Calculations on Y$_{3}$Mg$_{3}$Pt$_{4}$Au$_{2}$ [P$\bar{3}$m1] with r2SCAN meta-GGA yield a ΔH$_{f}$ of -0.97 eV atom⁻¹.
With r2SCAN meta-GGA, we obtain for LuTc$_{4}$P$_{2}$ [Cmmm] a ΔH$_{f}$ of -0.75 eV atom⁻¹.
With HSE06 hybrid DFT, we obtain for RaPb$_{2}$F$_{6}$ [Immm] (spin-unpolarized) a ΔH$_{f}$ of -2.89 eV atom⁻¹.
With r2SCAN meta-GGA, we obtain for Mg$_{4}$CdIn [P4/mmm] a ΔH$_{f}$ of -0.07 eV atom⁻¹.